At the r2SCAN meta-GGA level, Sn6SiGe3 in Imm2 (at 0.5 GPa) shows an average volume per atom of 29.5 Å3/atom. At the PET-MAD-S 1.6 (machine-learned potential) level, C40 Al2W shows an average volume per atom of 15.1 Å3/atom. According to HSE06 hybrid DFT, trigonal AlAs6BGa4 in P3m1 has an average volume per atom of 21.3 Å3/atom. According to EAM (force field), orthorhombic MoTi in Pmmn has an average volume per atom of 16.5 Å3/atom. According to r2SCAN meta-GGA, Ti2Ag3 in I4/mmm has an average volume per atom of 17.2 Å3/atom. At the MACE-MPA-0 (machine-learned potential) level, monoclinic La6PSb3Se2 in C2/m shows an average volume per atom of 31.5 Å3/atom. At the rVV10 level, trigonal discandium carbide in P-3m1 (-1.5% biaxial strain parallel to (0001)) shows an average volume per atom of 17.5 Å3/atom. According to DFT (PBEsol), monoclinic Pd4TiV in C2/m has an average volume per atom of 14.3 Å3/atom.